Calculated properties

* Zr2Ag in I4/mmm: DFT-r2SCAN superconducting transition temperature for μ* = 0.10 0.19 K, superconducting transition temperature for μ* = 0.16 0.00 K
* ScSn2 in I41/amd: DFT-r2SCAN superconducting transition temperature for μ* = 0.10 1.9 K, superconducting transition temperature for μ* = 0.16 0.60 K
* NiPtCuGa in Pmmm: DFT-r2SCAN superconducting transition temperature for μ* = 0.10 0.00 K, superconducting transition temperature for μ* = 0.16 0.00 K
* ZrSnTe in P4/nmm: DFT-r2SCAN superconducting transition temperature for μ* = 0.10 0.00 K, superconducting transition temperature for μ* = 0.16 0.00 K
* BaMg2Au2 in I4/mmm: PBEsol+SOC superconducting transition temperature for μ* = 0.10 0.00 K, superconducting transition temperature for μ* = 0.16 0.00 K
* PtGe2 in Pnnm: PBEsol+SOC superconducting transition temperature for μ* = 0.10 0.40 K, superconducting transition temperature for μ* = 0.16 0.00 K
* Y2CuAuAl6 in P4mm: DFT-r2SCAN superconducting transition temperature for μ* = 0.10 0.00 K, superconducting transition temperature for μ* = 0.16 0.00 K
* Ca2Cu2Ga in Immm: DFT-r2SCAN superconducting transition temperature for μ* = 0.10 0.11 K, superconducting transition temperature for μ* = 0.16 0.00 K